First-principles data

r2SCAN with HSE06 band edges predicts that a film of Au on AlP(110) (remark: this method failed a lab check: a barrier's change between two contacts on one III–V crystal; this method failed a lab check: a barrier's change between two nitrides or other such compounds on Si or Ge) has an electron barrier of 1.00 eV and a hole barrier of 1.26 eV.
r2SCAN+rVV10 with HSE06 band edges predicts that P42/mnm IrO2(101) on Pmc21 AlInN2(110) [wurtzite (10-10)] (remark: this method failed a lab check: a barrier's change between two metals on one substrate) has an electron barrier of 1.42 eV and a hole barrier of 1.09 eV.
r2SCAN+rVV10 with HSE06 band edges gives a Ba2Nb5O9(001) [P4/mmm]/Gd2O3(110) [Ia-3] Schottky contact (remark: this method failed a lab check: a barrier's change between two metals on one substrate; 4f levels left out) an electron barrier of 1.88 eV and a hole barrier of 3.51 eV.
r2SCAN+rVV10 with HSE06 band edges predicts that an YRh2(110) [Fd-3m]/ZnS(110) [F-43m] Schottky contact (remark: this method failed a lab check: a barrier's change between two metals on one substrate) has an electron barrier of 1.60 eV and a hole barrier of 1.81 eV.